First-principles data

We ran r²SCAN on NiAu5Sn6 in R-3 (remark: doubtful) and found that its AuSn–NiSn mixing energy (P63/mmc endmembers as reference) is 11.64 meV/atom.